With HSE06, we obtain for the point defect Ba(Zn) in Zn4SeS3 in P-43m (an ordered alloy) (remark: this charge state isn't settled) a nearest-neighbour Ba–S distance, charge state 0 of 2.84 Å and a distance of the Ba atom from the lattice site, charge 0 of 0.24 Å.